First-principles data

Q: What does r²SCAN+rVV10 give for AgAsS₄Tl₂ [I4̄2m]?
A: The magnetic moment is 0.00 μB per atom.

Task: estimate the r²SCAN result for B₄Ir₃Ru [P6₃/mmc].
Answer: magnetic moment 0.00 μB per atom